Simulation summary

Within HSE06, an added Cl atom (bonded to 1 Si at 2.08 Å; 0.5 Å into the amorphous SiO2 from the Si0.75Ge0.25/SiO2 interface at the channel's lower face) at a Si dangling bond (backed by two Ge and one Si) with added Cl (charge 0; 0.1 Å into the Si0.75Ge0.25 from the Si0.75Ge0.25/SiO2 interface at the channel's lower face) in a stack of HfO2/SiO2 bilayer on (001)-oriented Si0.75Ge0.25 epitaxially strained to the Si lattice (remark: one small model of the interface; the alloy is an ordered stand-in) is found to have an intrinsic-atomic-orbital (IAO) charge of Cl (ground state) of -0.26 e.